Calculated properties

zincite (zinc(II) oxide), arsenic incorporated on the oxygen sublattice (AsO), charge +1, spin 1, about C1 symmetry, nucleus: O with 4 Zn at 1.94 to 2.00 Å, 3.2 Å from the atom with the most spin by HSE06 -> principal ¹⁷O hyperfine value (smallest in size) -7.53 MHz, principal ¹⁷O hyperfine value (middle in size) -7.77 MHz, principal ¹⁷O hyperfine value (largest in size) -25.4 MHz, core-polarization part of the isotropic ¹⁷O hyperfine coupling 5.01 MHz
HCOOH adsorbate on a bare m-HfO2(-111) slab, coverage 0.76 per nm², intact by RPBE-D3//r2SCAN+rVV10 (remark: at best metastable, as a reacted form is lower in r2SCAN+rVV10) -> adsorption energy (negative if bound) -0.91 eV
SiH3SiHSiH3 adsorbed on Si-terminated C54-TiSi2(111) precovered with 8.8 Br per nm², 1.36 nm² cell by rev-vdW-DF2 (remark: this method missed its lab check on clean surfaces; the surface itself rearranges; the layer rearranges into a higher form than its reference, and a lower one may exist; the layer has a lower arrangement that the search missed; the search may have missed a lower arrangement of the layer; may include a further rebuilding of the surface; the layer is metastable) -> formation energy (against SiH4(g) and H2(g)) -0.07 eV, change in adsorption energy from the clean surface (positive if weaker) 0.67 eV
pristine (100) surface of TiN, reaction Mo(C6H6)2 → C12H11Mo* + H* (by C-H scission, on the surface's metal atoms) at a full inhibitor layer of acetic acid (bound by AcOH → C2H3O2* + ½ H2; 5.6 per nm²), 1.78 nm² cell, gas at 10 Pa by transition-state theory on rev-vdW-DF2//r2SCAN+rVV10 (remark: not checked against measurements; from a constrained structure, not a true saddle; with estimated vibrations) -> log10 of the rate constant of the reaction from the adsorbed state in s⁻¹ (250 °C) -31.7
orthorhombic Al3Ni in Pnma, No. 62, Ni–vacancy pair on the Al sublattice by PBEsol + transition-state theory with r2SCAN vibrations (remark: the same calculation in r2SCAN missed its lab check on diffusion in compounds; its lowest form is Ni vacancy plus 2 × Ni on Al's site; a lower path may exist) -> log10 of the defect's own diffusion coefficient in cm²/s at 300 °C (along b) -12.5
amorphous indium gallium zinc oxide with an atomic ratio of In:Ga:Zn = 3:1:2, In atom (bonded to 5 O; 2.85 Å from the defect) at interstitial H (charge +1; as a hydroxyl; nearest metals Zn at 2.3 Å, Zn at 2.4 Å, In at 2.6 Å, In at 2.6 Å and In at 2.8 Å) by r2SCAN (remark: not checked against measurements; a learned potential made the glass; without the cell's charged background, about 0.2 eV higher per unit of positive charge; with the core hole its sign may differ) -> initial-state In 1s binding-energy shift (relative to its element's mean in the defect-free film) 0.24 eV, initial-state In 1s binding-energy shift (relative to the same atom without the defect) 0.14 eV
Si(111), with one H on each top Si atom, etch step (*Si)SiH2F → *SiF + SiH2(g) (SiH2 leaving), 1.15 nm² cell by ωB97M-V//r2SCAN+rVV10 (remark: r2SCAN+rVV10 missed its lab check on barriers; the products lie above the transition state; the saddle covers only part of the step) -> activation barrier 2.46 eV
cadmium-doped ZrO2 in the polar Pca2_1 phase, Cd on 9.38% of cation sites with compensating V_O on 4.69% of O sites, stress-free, one quasi-random Zr29Cd3O61 cell, single domain, axis 1 the long one and 3 along the polarization as counted from fluorite by r2SCAN (remark: not checked against measurements; the polar phase is strongly distorted) -> elastic constant C44 61 GPa, elastic constant C55 52 GPa, elastic constant C66 69 GPa
Ga2O3 in the amorphous state, O atom (neighbours Ga at 1.77 Å (which has 4 O), Ga at 1.89 Å (5 O), Ga at 1.96 Å (3 O); 3.34 Å from the defect) at an O vacancy holding one H (charge -1; as H on metal; the missing O was bonded to 3 Ga; nearest metals Ga at 1.7 Å, Ga at 1.9 Å, Ga at 2.3 Å, Ga at 3.4 Å and Ga at 3.6 Å) by r2SCAN (remark: not checked against measurements; a learned potential made the glass; metals trap two of the electrons, and in HSE06 such forms are almost never as stable as charge +1; without the cell's charged background, about 0.2 eV higher per unit of positive charge; with the core hole its sign may differ) -> initial-state O 1s binding-energy shift (relative to its element's mean in the defect-free film) -0.81 eV, initial-state O 1s binding-energy shift (relative to the same atom without the defect) -0.79 eV
OH-terminated α-cristobalite SiO2(101) bearing 4.9 single Si–OH groups per square nanometer, C atom (in C9H27N3Sn; bonded to H, 2 C and Sn) of reacted Sn(iPr)(NMe2)3 (turned into C9H27N3Sn (with H2 from the slab, on O)), coverage 0.61 per nm² by r2SCAN on r2SCAN+rVV10 geometries (remark: other products may be lower) -> Bader charge of C (ground state) -0.29 e, Bader charge of C (with the core hole, counting its charge) -1.15 e, adsorbate's gain of Bader electrons with the core hole (which overstates the charge transfer) 0.11
m-ZrO2 (010) slab in vacuum (P21/c, 6 cation layers), at +3% biaxial strain, bare by r2SCAN+rVV10 (remark: not checked against measurements; the k-mesh can miss a band edge) -> electron affinity (from the bulk band edge, mean of both faces) 3.75 eV
a-InGaZnO4 at a low density of 5.24 g/cm³, Ga atom (neighbours O at 1.82, 1.85, 1.86 and 1.91 Å; nearest metal Ga at 2.76 Å; 1.93 Å from the defect) at an O vacancy (charge +2; the missing O was bonded to 1 In and 2 Ga; nearest metals Ga at 1.9 Å, Ga at 2.2 Å, In at 2.7 Å, Ga at 3.2 Å and Zn at 3.5 Å) by LAK ΔSCF on r2SCAN geometries (remark: not checked against measurements; a learned potential made the glass; without the cell's charged background, about 0.2 eV higher per unit of positive charge) -> core-level Ga 2p binding-energy shift (relative to its element's mean in the defect-free film) 0.88 eV